DFT results

Q: What does HSE06@PBE give for neutral antisite Si on the Sn sublattice (Si_Sn) in orthorhombic ordered Sn0.5Si0.5O2 in Cmmm (-1.5% biaxial strain in the (010) plane ({110} in the parent tetragonal cell), 24-atom supercell)?
A: The calculated widest gap near the Fermi level is 4.343 eV and the calculated gap between filled and empty levels is 4.343 eV.